Calculated properties

Sr2RuIO6 [P-1]; r²SCAN; V/N: 15.5 A^3/atom
tantalum manganese nickel arsenide TaMn7Ni8As8 [Pm]; r²SCAN (remark: the magnetic order is undecided); total magnetic moment per atom: 0.47 μB/atom
intermetallic La6CoIn2 [I4/mmm], (20-1) face, spin polarisation off; r²SCAN; work function φ: 2.81 eV
intermetallic Fe3Ni [P63/mmc]; r2SCAN with spin-orbit coupling in second variation; μ_orb of the most magnetic atom (r2SCAN): 0.047 Bohr magnetons
ScMg3W6Si8 [P1]; r²SCAN; V/N: 15.4 A^3/atom
nickel gold boride NiAuB [Cmcm]; r²SCAN; formation energy: -0.08 eV per atom
Au5BO4 [P-1]; r²SCAN; density: 11.99 g/cc; signed distance to the hull of all other phases (positive above): 65 meV atom⁻¹; cohesive energy E_c: 4.10 eV per atom; density of states at the Fermi level: 0.13 per eV per atom
copper molybdenum oxide Cu2Mo2O5 [P21/c]; r²SCAN (remark: the magnetic order is undecided); highest magnetic moment on any atom: 0.36 Bohr magnetons; saturation magnetization: 0.05 T; absolute spin polarisation at the Fermi level: 31 %; energy gain of the FM state over the most stable alternative spin configuration: 0.0 meV per magnetic atom
tantalum niobium beryllium boride TaNb3Be4B4 [P-6m2], plane: (0 0 1), along: 1 0 0; r²SCAN; theoretical shear strength of the (001) planes in the a direction: 48.7 GPa; shear strain γ at the maximum of the stress–strain curve: 30 %
osmium iridium boride OsIrB2 [P-6m2]; r²SCAN; bulk elastic modulus: 351 GPa
cesium titanium telluride CsTi3Te3 [P63/m]; r²SCAN (remark: the magnetic order is undecided); highest magnetic moment on any atom: 1.30 Bohr magnetons; saturation magnetization: 0.26 T; absolute spin polarisation at the Fermi level: 100 %; energy gain of the FM state over the most stable alternative spin configuration: 1 meV per magnetic atom
lanthanum aluminum tungsten nitride La2AlWN5 [P4/nmm]; r²SCAN; V/N: 14.8 A^3/atom
Ge3WN6 [P1]; r²SCAN; density: 5.47 g/cc; signed distance to the hull of all other phases (positive above): 227 meV atom⁻¹; cohesive energy E_c: 4.86 eV per atom
Mg2Fe5Cu2CdAl6 [P4/mmm], double counting: fixed, bands: pbesol, kelvin: 600; PBEsol+DMFT at 600 K with a fixed double counting, paramagnetic; paramagnetic DMFT band gap: 0.0 eV; DMFT quasiparticle mass enhancement m*/m_b: 1.86; DMFT-calculated electronic heat capacity coefficient per f.u.: 79.4 mJ/(mol K²); maximum single-axis long-lived local moment of the paramagnetic phase from DMFT: 0.91 Bohr magnetons; largest equal-time local moment along one axis in DMFT: 1.86 Bohr magnetons
titanium boride Ti7B3 [P21/m]; r²SCAN; V/N: 13.3 A^3/atom
AsTeCl [P63mc]; r2SCAN+rVV10; formation energy: -0.41 eV per atom
magnesium vanadium oxide MgV4O5 [I4/m]; r2SCAN+U; formation energy: -2.31 eV per atom
cesium europium oxide Cs2EuO2 [P-1]; r²SCAN; formation energy: -1.96 eV per atom
Hg3As4O12Cl2 [R-3]; HSE06; calculated E_gap: 2.29 eV
SbO2 [P-6m2], (0001) face; r²SCAN (remark: perhaps lowered by a distortion); γ_surf: 0.95 J m-2
intermetallic SrZnSn5 [R3m]; r²SCAN; formation energy: -0.15 eV per atom
aluminum tantalum niobium oxide Al4TaNb3O16 [P2]; r²SCAN; shear modulus: 124.1 GPa
Fe4GeSi3 [R3], double counting: fixed, bands: pbesol, kelvin: 600; PBEsol+DMFT at 600 K with a fixed double counting, paramagnetic; paramagnetic DMFT band gap: 0.0 eV; DMFT quasiparticle mass enhancement m*/m_b: 1.65; DMFT-calculated electronic heat capacity coefficient per f.u.: 31.9 mJ/(mol K²); maximum single-axis long-lived local moment of the paramagnetic phase from DMFT: 0.49 Bohr magnetons; largest equal-time local moment along one axis in DMFT: 1.71 Bohr magnetons
lanthanum iron germanide La2FeGe4 [Amm2]; GGA-PBEsol; V/N: 21.2 A^3/atom
ruthenium tungsten oxide RuWO4 [P-421m]; r²SCAN; bulk elastic modulus: 280 GPa
cobalt molybdenum selenide CoMoSe4 [Cm]; r2SCAN+rVV10; formation energy: -0.49 eV per atom
olivine LiCoPO4, element: Li; HSE06; average binding energy per Li atom: 4.41 eV; average voltage for complete lithium deintercalation: 4.41 V; (V_filled − V_empty)/V_empty for Li insertion: 4.6 %; energy above the convex hull of competing phases for the host emptied of all lithium: 69 meV atom⁻¹; calculated band gap after complete Li removal: 3.01 eV
yttrium oxide Y4O5 [C2/m]; r2SCAN+rVV10; formation energy: -3.59 eV per atom
cesium silver iodide CsAgI2 [Cmcm]; r²SCAN; total magnetic moment per atom: 0.00 μB/atom
gallium tantalum oxide Ga2TaO5 [Pca21]; r²SCAN; total magnetic moment per atom: 0.00 μB/atom
AlSiO2(BO3) [P-1]; r2SCAN+rVV10; density: 3.08 g/cc; cohesive energy E_c: 6.61 eV per atom
silver gold indium telluride AgAuIn2Te4 [P-42m]; r2SCAN+rVV10; shear modulus: 9.7 GPa; modulus of elasticity in tension: 26.2 GPa